Calculated properties

| Crystal | Space group | Case | Theory | Remark | Result |
|---|---|---|---|---|---|
| amorphous indium-zinc oxide (2:1 In:Zn) | - | O atom (neighbours In at 2.17 Å (which has 5 O), In at 2.18 Å (6 O), In at 2.20 Å (6 O), In at 2.26 Å (6 O)), defect-free quenched configuration #4, spectral broadening 1 eV, measured ZnO peak used as the energy calibration standard | r2SCAN with half a core hole | not checked against measurements; a learned potential made the glass | O K-edge absorption cross section at the 1st of 3 peaks 1.06 Mb; σ$_{peak}$ (O K-edge, 2nd of 3 peaks) 0.99 Mb; O K-edge XANES peak cross-section (peak 3 of 3) 0.40 Mb |
| diamond-cubic germanium | - | point defect Pd$_{Ge}$, total spin moment of 1 μB in the -1 charge state and 0 μB in the -2 charge state | HISS | the spin is unsure; such values missed their lab check | vertical transition energy for radiative electron capture, initial charge state -1 0.13 eV; vertical photoionization energy for electron emission from charge state -2 0.41 eV; vertical emission energy for radiative hole capture at charge state -2 0.65 eV; vertical absorption energy for exciting a valence band electron to the defect at charge -1 0.94 eV |
| c-boron arsenide | - | point defect Sb$_{B}$, total spin moment of 1 μB in the +1 charge state and 0 μB in the 0 charge state | HISS | such values missed their lab check | ΔE$_{rel}$ at q = +1, initial geometry q = 0 0.30 eV; S (q = +1, from the q = 0 geometry) 28; 1D effective phonon energy ħΩ, charge +1, +1/0 CCD 11 meV; ΔE$_{rel}$ at q = 0, initial geometry q = +1 0.18 eV; S (q = 0, from the q = +1 geometry) 13; 1D effective phonon energy ħΩ, charge 0, +1/0 CCD 14 meV |
| α-quartz silicon dioxide | P3$_2$21 | nearest-neighbor Zr$_{Si}$–Zr$_{Si}$ pair, charge -1, spin 1/2, about C1 symmetry, nucleus: Si with 4 O at 1.58 to 1.63 Å, 5.15 Å from the atom with the most spin | DFT-HSE06 | a lower, rearranged state exists; the isotropic part lacks core polarization | smallest-magnitude principal value of the ²⁹Si hyperfine tensor -8.78 MHz; ²⁹Si principal hyperfine coupling constant (intermediate in magnitude) -8.92 MHz; ²⁹Si A-tensor eigenvalue of greatest magnitude -11.2 MHz |
| an O vacancy with added Cl near the interface of SiO2 on Si(001) (model 2) | - | 0.8 Å into the Si from interface 1 | DFT-HSE06 | one site in one model; the passivant doesn't stay bonded at the defect; this method missed its lab check | energy of the +1/-1 charge transition level above the valence-band maximum of silicon 0.70 eV |
| anatase (titania) | - | nearest-neighbor Al$_{Ti}$–N$_{O}$ pair, charge +4, C1 symmetry, atom: the defect's N, with 2 O and 1 Ti as neighbours | DFT-r2SCAN | the structure may be metastable in r2SCAN | highest single-atom vibrational wavenumber with all other atoms frozen 1049 cm-1; single-atom vibrational frequency along the axis of intermediate stiffness with all other atoms frozen 1000 cm-1; Einstein-oscillator wavenumber ν̃_E for one atom vibrating along its axis of smallest force constant in an otherwise rigid lattice 305 cm-1 |
| second transition state (TS2) in the mechanism by which H$_3$PO$_4$ cleaves the W–O bond of WO$_2$(OH)-OWO$_2$OH (a cluster representing WO$_3$) in water | - | 2 further explicit waters, etchant at 1 mol/L, a path on which the metal first binds the new group; at this point: W-O breaks | ωB97M-V/SMD//B3LYP-D4 | - | Wiberg bond order between the central W and the leaving O 0.05; central W atomic charge (IAO) 2.10 e; intrinsic atomic orbital (IAO) charge of the departing oxygen -0.76 e |
| diamond cubic silicon | Fd$\bar{3}$m | point defect Be$_{i}$, charge +1, spin 1/2, about D3d symmetry, nucleus: Si with 4 Si at 2.35 to 2.36 Å, 5.24 Å from the atom with the most spin, mean of 12 alike | DFT-HSE06 | the isotropic part lacks core polarization | smallest-magnitude principal value of the ²⁹Si hyperfine tensor -3.76 MHz; ²⁹Si principal hyperfine coupling constant (intermediate in magnitude) -4.02 MHz; ²⁹Si A-tensor eigenvalue of greatest magnitude -5.81 MHz |
| a Ge dangling bond (backed by three O) near the interface of nitrided GeO2 on Ge(001) | - | 5.1 Å into the amorphous GeO2 from interface 1, total charge 0, reaction: Ge• + HCl → Ge-Cl + H | RPBE | one path at one site in one model; not checked against measurements | ΔE(∞), reactants and products each at infinite separation 1.62 eV |
| silicon carbide (SiC) | P6$_3$mc | Si primary knock-on atom (PKA), 4H stacking, struck atom on one of the non-equivalent sites with 4 C first neighbours, 0 K cell of 192 atoms, knock-on direction [1 -0.61 -0.39 0.7], tilted 33° from the vector to a bonded neighbour, Si atom 3.0 Å ahead along the recoil line and 0.7 Å off it | r2SCAN molecular dynamics | - | greatest distance of the primary recoil atom from its original site for an initial kinetic energy of 88.7 eV 3.21 angstrom |
| interstitial hydrogen in amorphous indium tungsten oxide (In:W = 14:1) | - | electron chemical potential at the CBM, ½H$_2$ as the reservoir | HSE06 (relaxed in HSE06) | a learned potential made the glass; the activation energy is too high, to judge by measurements on In-Ga-Zn oxides | sample-to-sample σ of the lowest-site formation energy plus long-range migration barrier, q = +1 0.11 eV |
| aqueous oxidation of the Ge-H bond of Ge(GeH$_3$)$_3$-H (a germanium cluster model) by H$_2$O$_2$ with HCl | - | one-step oxidation by 1 molar preassociated etchant with 3 added explicit waters | ωB97M-V/SMD//B3LYP-D4 | this method missed its lab check; ωB97M-V's barriers for Ge and SiGe are far above those from measured etch rates | Gibbs energy of activation at 25 °C taken as the largest increase from the reactants or any preceding minimum 123.1 kJ mol⁻¹; log10 of the Eyring rate constant per bond (s⁻¹) at 25 °C and 1 M preassociated etchant -8.8 |
| short-circuited metal-insulator-metal stack (metal: W(110), insulator: wurtzite Al$_{0.67}$Sc$_{0.33}$N(0001)) | - | 8 cation planes thick, ordered alloy with zigzag chains of the rarer cation, bcc W strained to fit the film, abrupt single-domain model, with 1/3 N added for each outermost cation at its top interface, polarized toward the top interface, planes counted from the interface that the polarization points away from | r2SCAN+rVV10 | not checked against measurements | cation–anion polar displacement along the film normal in cation plane 1 0.55 angstrom; cation–anion polar displacement along the film normal in cation plane 2 0.52 angstrom; cation–anion polar displacement along the film normal in cation plane 3 0.52 angstrom; cation–anion polar displacement along the film normal in cation plane 4 0.52 angstrom; cation–anion polar displacement along the film normal in cation plane 5 0.53 angstrom; cation–anion polar displacement along the film normal in cation plane 6 0.52 angstrom |
| adsorption structure of H$_2$O$_2$ on bare, non-hydroxylated m-HfO$_2$(001) | - | coverage 0.95 per nm², reacted: split into O2H (on Hf) and H (on O), 1 O-H bond opened | rev-vdW-DF2//r2SCAN+rVV10 | the surface is metastable, as it has a lower form; other products may be lower | reactive adsorption energy from the gas (negative if exothermic) -2.89 eV |
| borophosphosilicate glass with three B and two P to 14 Si (modelled as Si28B6P4O75) | - | reaction B-O + CH3OH → B-OCH3 + H-O of one molecule with one B-O bond, at one 1.36 Å bond picked as typical, with the attacked B bonded to 3 O, and the leaving O to 1 B and 1 Si at an angle of 124° to the bond | transition-state theory on r2SCAN+rVV10 | not checked against measurements; the glass is a bond-switching model; no tunnelling or back reaction | log10 prefactor (s⁻¹, incl. ZPE term, 900 °C) 11.5 |
| Pt(111) (clean surface) | - | ordered monolayer of the thiol C10H5F17S (R-SH → RS* + ½ H2, R = 1H,1H,2H,2H-perfluorodecyl), molecules packed at 3 per nm², 1 to a cell | r2SCAN+rVV10 on rev-vdW-DF2 geometries | not checked against measurements | energy of reaction per attached molecule starting from the unfunctionalised substrate and the gas (negative if downhill) -2.59 eV; substrate work function before coating 5.84 eV |